Computed values

At the PBEsol on r2SCAN geometries level, Be impurity in NbAl3 (niobium trialuminide) [I4/mmm] (chemical potentials bounded by the elemental phases or spontaneous vacancy formation, competing compounds not considered) (remark: the same calculation in r2SCAN missed its lab check) shows an activation energy for Al-vacancy-mediated diffusion at equilibrium under Nb-rich conditions, referenced to the most stable site of 3.01 eV and an equilibrium activation energy for diffusion by the Al vacancy mechanism, relative to its most stable site (Al-rich limit) of 3.58 eV. At the optB86b-vdW on r2SCAN geometries level, Ti impurity in OsAl [Pm-3m] (chemical potentials bounded by the elemental phases or spontaneous vacancy formation, competing compounds not considered) (remark: the same calculation in r2SCAN missed its lab check) shows an activation energy for Al-vacancy-mediated diffusion at equilibrium under Os-rich conditions, referenced to the most stable site of 6.44 eV and an equilibrium activation energy for diffusion by the Al vacancy mechanism, relative to its most stable site (Al-rich limit) of 7.21 eV. At the RPBE on r2SCAN geometries level, W impurity in PtAl2 (platinum dialuminide) [Fm-3m] (chemical potentials bounded by the elemental phases or spontaneous vacancy formation, competing compounds not considered) (remark: the same calculation in r2SCAN missed its lab check) shows an activation energy for Al-vacancy-mediated diffusion at equilibrium under Pt-rich conditions, referenced to the most stable site of 2.33 eV and an equilibrium activation energy for diffusion by the Al vacancy mechanism, relative to its most stable site (Al-rich limit) of 4.09 eV. According to optB86b-vdW on r2SCAN geometries, Ir impurity in ScAl [Pm-3m] (chemical potentials bounded by the elemental phases or spontaneous vacancy formation, competing compounds not considered) (remark: the same calculation in r2SCAN missed its lab check; this route is in doubt) has an activation energy for Al-vacancy-mediated diffusion at equilibrium under Sc-rich conditions, referenced to the most stable site of 2.82 eV and an equilibrium activation energy for diffusion by the Al vacancy mechanism, relative to its most stable site (Al-rich limit) of 3.77 eV.